First-principles data

[HSE06] a-La2O3/a-HfO2 interface with a nearby oxygen vacancy, 4.9 Å into the amorphous La2O3 from interface 1, at a site bonded to 4 La (remark: one site in one model; the defect moves or rebonds away from this site; not converged with the cell's size; a lower structure may be missing; this method missed its lab check; includes rebonding): vertical CTL (+2 → +1) referenced to the VBM of a-La2O3 = 4.59 eV, vertical CTL (+1 → +2) referenced to the VBM of a-La2O3 = 2.32 eV, 1D configuration coordinate offset ΔQ, charge states +2/+1 = 15.9 amu^½ Å